DFT results

r2SCAN meta-GGA gives a Ga atom (bonded to 5 O at 1.87 to 1.99 Å) in amorphous In-Ga-O with In:Ga = 1:5 (defect-free, quenched sample 6) (remark: such values missed their lab check; a learned potential made the glass) a ⁷¹Ga NMR quadrupolar coupling parameter C_Q of -11.4 MHz and an electric-field-gradient (EFG) asymmetry η of 0.25.
HSE06 on r2SCAN geometries predicts that a Ga atom (bonded to 4 O at 1.82 to 1.90 Å) (the lower in coupling of 2 such) in amorphous Ga-Zn-O with Ga:Zn = 1:1 (defect-free, quenched sample 6) (remark: such values missed their lab check; a learned potential made the glass) has a ⁷¹Ga NMR quadrupolar coupling parameter C_Q of -14.5 MHz.
HSE06 on r2SCAN geometries predicts that a Ga atom (bonded to 5 O; 2.47 Å from the defect) at interstitial H (charge +1; as a hydroxyl; nearest metals Ga at 2.3 Å, Ga at 2.5 Å, Ga at 2.6 Å, In at 2.8 Å and In at 2.9 Å) in amorphous In-Ga-O with In:Ga = 1:2 (remark: such values missed their lab check; a learned potential made the glass) has a ⁷¹Ga NMR quadrupolar coupling parameter C_Q of -16.3 MHz.
r2SCAN meta-GGA predicts that a Ga atom (bonded to 5 O; 2.39 Å from the defect) at interstitial H (charge -1; as a hydroxyl; nearest metals Ga at 2.4 Å, Ga at 2.4 Å, Ga at 2.7 Å, Zn at 2.8 Å and Ga at 3.1 Å) in amorphous Ga-Zn-O with Ga:Zn = 2:1 (remark: such values missed their lab check; a learned potential made the glass; metals trap two of the electrons; includes a lasting rearrangement of the glass) has a ⁷¹Ga NMR quadrupolar coupling parameter C_Q of -19.9 MHz and an electric-field-gradient (EFG) asymmetry η of 0.38.
HSE06 on r2SCAN geometries predicts that a Ga atom (bonded to 4 O at 1.84 to 1.88 Å) in a-In–Ga–Zn–O with cation ratio In:Ga:Zn = 1:4:1 (defect-free, quenched sample 4) (remark: such values missed their lab check; a learned potential made the glass) has a ⁷¹Ga NMR quadrupolar coupling parameter C_Q of -16.4 MHz.
HSE06 on r2SCAN geometries predicts that a Ga atom (bonded to 5 O; 3.28 Å from the defect) at an O vacancy holding one H (charge -1; as H on metal; the missing O was bonded to 3 Ga; nearest metals Ga at 1.7 Å, Ga at 1.7 Å, Ga at 2.0 Å, Ga at 3.3 Å and Ga at 3.3 Å) in amorphous Ga2O3 (remark: such values missed their lab check; a learned potential made the glass; metals trap two of the electrons) has a ⁷¹Ga NMR quadrupolar coupling parameter C_Q of -14.0 MHz.
r2SCAN meta-GGA gives a Ga atom (with a share of the trapped electrons; neighbours O at 1.91, 1.95 and 2.02 Å; nearest metal In at 2.67 Å; 4.46 Å from the defect) at interstitial H (charge -1; as a hydroxyl; nearest metals Ga at 2.3 Å, Ga at 2.5 Å, In at 2.5 Å, In at 3.2 Å and In at 3.2 Å) in amorphous In-Ga-O with In:Ga = 1:1 (remark: such values missed their lab check; a learned potential made the glass; metals trap two of the electrons, and in HSE06 such forms are almost never as stable as charge +1; includes a lasting rearrangement of the glass) a ⁷¹Ga NMR quadrupolar coupling parameter C_Q of -21.4 MHz and an electric-field-gradient (EFG) asymmetry η of 0.89.
LAK on r2SCAN geometries gives a Ga atom (bonded to 4 O; 2.91 Å from the defect) at an O vacancy (charge +2; the missing O was bonded to 3 Ga; nearest metals Ga at 1.8 Å, Ga at 2.4 Å, Ga at 2.6 Å, Ga at 2.9 Å and Ga at 3.3 Å) in amorphous Ga-Zn-O with Ga:Zn = 5:1 (remark: such values missed their lab check; a learned potential made the glass; includes a lasting rearrangement of the glass) a ⁷¹Ga NMR quadrupolar coupling parameter C_Q of 25.6 MHz.
r2SCAN meta-GGA predicts that a Ga atom (bonded to 4 O; to 5 O without the defect; 3.66 Å from the defect) at interstitial H (charge +1; as a hydroxyl; nearest metals Ga at 2.3 Å, In at 2.6 Å, In at 2.7 Å, In at 2.9 Å and In at 2.9 Å) in a-In–Ga–Zn–O with cation ratio In:Ga:Zn = 2:3:1 (remark: such values missed their lab check; a learned potential made the glass) has a ⁷¹Ga NMR quadrupolar coupling parameter C_Q of 19.7 MHz and an electric-field-gradient (EFG) asymmetry η of 0.78.